Computed values

Ta3W2Mo in Cmmm, +1% biaxial strain in the (100) plane, other dimensions held
functional: DFT-r2SCAN
mean distance to the nearest neighbour: 2.805 Å
shortest distance from W to its first shell of neighbours: 2.806 Å
longest distance from W to its first shell of neighbours: 2.825 Å